the reaction RhCp(CO)2* → RhCp(CO)* + CO* on Rh(211) / r2SCAN+rVV10//rev-vdW-DF2 (remark: this method puts whole depositions too far uphill; a bond is so stretched that an adsorbate may be little more than its pieces; the slab's lower magnetic state isn't used) / energy change of the surface reaction, each species adsorbed on its own: -0.33 eV
reaction Ir(EtCp)(chd)* + O* → Ir(cyclo[C(CHCH3)CHCHCHCH])(chd)* + OH* on Ir(211), chd: 1,3-cyclohexadiene / rev-vdW-DF2 (remark: this method puts whole depositions too far uphill) / energy change of the surface reaction, each species adsorbed on its own: -0.88 eV
bond scission of adsorbed AlH(CH3)2F that gives AlH(CH3)F* and CH3* on the Al-terminated (100) surface of RuAl / RPBE//rev-vdW-DF2 (remark: this method puts whole depositions too far uphill) / energy change of the surface reaction, each species adsorbed on its own: -0.22 eV
the reaction CNH* → NH* + C* on Mo/Si-terminated tetragonal MoSi2(110) / r2SCAN+rVV10//rev-vdW-DF2 (remark: not checked against measurements) / energy change of the surface reaction, each species adsorbed on its own: -1.32 eV
C2H2* → CHC* + H* on N/Ti-terminated TiN(100) / RPBE//rev-vdW-DF2 (remark: not checked against measurements) / energy change of the surface reaction, each species adsorbed on its own: 0.09 eV
reaction H2O* + I* → HI* + OH* on the Ru(0001) surface / optB88-vdW//rev-vdW-DF2 (remark: not checked against measurements) / energy change of the surface reaction, each species adsorbed on its own: 1.83 eV
reaction cyclo[CCCCHCH]* → CCHCHCC* on Sc/Si-terminated ScSi(010) (axes c < a < b) / r2SCAN+rVV10//rev-vdW-DF2 (remark: not checked against measurements) / energy change of the surface reaction, each species adsorbed on its own: 0.88 eV
dissociation step *BHOH → *BH + *OH on the (110) facet of Mo / RPBE//rev-vdW-DF2 (remark: not checked against measurements) / energy change of the surface reaction, each species adsorbed on its own: 0.15 eV
H-covered AlN(0001), reaction Mg(C5H5)2(g) + H* → MgC5H5* + C5H6(g) (exchange with a surface group; the molecule's C atom bonds to the surface group's H atom, and the rest of the molecule stays on the surface) at a surface Al atom, H on three top atoms in four, 1.00 nm² cell / r2SCAN+rVV10 (remark: not checked against measurements; other bonds change too; the product isn't quite the equation's) / reaction energy ΔE, separated reactants → separated products: 0.91 eV / desorption energy of the gaseous product: 3.57 eV
reaction Rh(Cp)* + H* → Rh* + CpH* on Si-terminated MnP-type RhSi(011) (axes b < a < c) / optB88-vdW//rev-vdW-DF2 (remark: this method puts whole depositions too far uphill) / energy change of the surface reaction, each species adsorbed on its own: 0.74 eV
the reaction Al(N(CH3)2)Br2* → AlBr2* + N(CH3)2* on Al-terminated Al3Ti(110) / optB88-vdW//rev-vdW-DF2 (remark: this method puts whole depositions too far uphill) / energy change of the surface reaction, each species adsorbed on its own: 0.29 eV
the reaction CH2CNH* → CH2CN* + H* on Si-terminated IrSi(011) (axes b < a < c) / r2SCAN+rVV10//rev-vdW-DF2 (remark: not checked against measurements) / energy change of the surface reaction, each species adsorbed on its own: 0.42 eV
surface reaction PtCl2(CO)2(a) → PtCl2(CO)(a) + CO(a) over Si-terminated PtSi(011) (axes b < a < c) / rev-vdW-DF2 (remark: this method puts whole depositions too far uphill; a pose with a barely broken bond is lower) / energy change of the surface reaction, each species adsorbed on its own: -0.44 eV
Al(C2H5)Br2* → Al(C2H5)Br* + Br* on Al/Sc-terminated Al3Sc(111) / r2SCAN+rVV10//rev-vdW-DF2 (remark: this method puts whole depositions too far uphill) / energy change of the surface reaction, each species adsorbed on its own: -0.13 eV
the reaction AlCpI2* → AlCpI* + I* on Al/Co-terminated CoAl(110) / RPBE//rev-vdW-DF2 (remark: this method puts whole depositions too far uphill; a bond is so stretched that an adsorbate may be little more than its pieces; close to its periodic image, so may depend on the cell's size) / energy change of the surface reaction, each species adsorbed on its own: -0.16 eV
splitting of chemisorbed SiHBr3 into adsorbed SiHBr2 and a bromine adatom on Si-terminated NbSi2(10-12) / r2SCAN+rVV10//rev-vdW-DF2 (remark: not checked against measurements) / energy change of the surface reaction, each species adsorbed on its own: -1.33 eV
amorphous GeS2, reaction S-S + HF → S-F + H-S of one molecule with one S-S bond, at one 2.02 Å bond picked for a low product and as typical, with the attacked S bonded to 1 S and 1 Ge, and the leaving S to 1 S and 1 Ge at an angle of 105° to the bond / rev-vdW-DF2 on r2SCAN+rVV10 geometries (remark: the same calculation in r2SCAN+rVV10 missed its lab check on reaction energies; a learned potential made the glass) / product-state energy with the free molecule plus empty glass as the zero of energy (negative = more stable): 0.82 eV
dried amorphous SiO2, with strained, exposed Si and 1.4 free OH per nm², reaction GeH4 → GeH3* + H* (with the H going to the surface's O, opening one of the surface's Si-O bonds), 1.45 nm² cell / ωB97M-V//r2SCAN+rVV10 (remark: not checked against measurements; one patch of a glass that a learned potential made; the slab has a lower form) / energy change of reaction from isolated reactants to adsorbed products: -1.08 eV
bare W(110), reaction MoCp2H2 → MoH(C5H5)2* + H* (MoCp2H2 = bis(cyclopentadienyl)dihydridomolybdenum) at a full inhibitor layer of bis(dimethylamino)dimethylsilane (bound by SiMe2(NMe2)2 → SiC4H12N* + C2H6N*; 1.3 per nm²), 1.48 nm² cell / optB88-vdW//r2SCAN+rVV10 (remark: not checked against measurements; the inhibitors move aside, over an unknown barrier) / energy change of reaction from isolated reactants to adsorbed products: 0.89 eV
the reaction TaNBr3* → TaBr3* + N* on N-terminated ε-TaN(10-11) / r2SCAN+rVV10//rev-vdW-DF2 (remark: this method puts whole depositions too far uphill) / energy change of the surface reaction, each species adsorbed on its own: 0.95 eV
BPSG oxide with atomic ratios B/Si = 3/14 and P/Si = 2/14 (simulation cell Si28B6P4O75), reaction P-O + HF → P-F + H-O of one molecule with one P-O bond, one representative bond, r = 1.56 Å, attacked atom P (neighbors O ×4), leaving atom O (neighbors P ×1, Si ×1, bond angle 151°) / PBE0-D3(BJ) on r2SCAN+rVV10 geometries (remark: the same calculation in r2SCAN+rVV10 missed its lab check on reaction energies; the glass is a bond-switching model) / product-state energy with the free molecule plus empty glass as the zero of energy (negative = more stable): -0.30 eV
H-covered Si(001)-2×1, with its top three layers of Ge, reaction H* + H* → H2(g) (recombinative desorption) with one atom from each of two neighbouring top atoms that aren't dimerised (GeH-H and GeH-H), slab model with a 2.36 nm² lateral cell / rev-vdW-DF2//r2SCAN+rVV10 (remark: not checked against measurements) / ΔE_rxn (separated products): -0.14 eV / surface reaction energy excluding product desorption: -0.19 eV / desorption energy of the gaseous product: 0.04 eV
native oxide of tungsten, modeled as amorphous WO3 with 4.1 OH per nm², reaction O-H* + Ru(tmm)(CO)3 → O-Ru(CO)3(tmm·H)* (Ru(tmm)(CO)3 = tricarbonyl(trimethylenemethane)ruthenium) at a full inhibitor layer of butylphosphonic acid (bound by BuPO3H2 + OH* → PC4H10O3* + H2O; 1.4 per nm²), less one molecule per cell,, 1.46 nm² of surface per supercell / optB88-vdW//r2SCAN+rVV10 (remark: not checked against measurements; one patch of a glass that a learned potential made) / energy change of reaction from isolated reactants to adsorbed products: -1.54 eV
the reaction CH3CHCHC* → CH3CCHC* + H* on Ni/Si-terminated NiSi(111) / r2SCAN+rVV10//rev-vdW-DF2 (remark: not checked against measurements) / energy change of the surface reaction, each species adsorbed on its own: -0.54 eV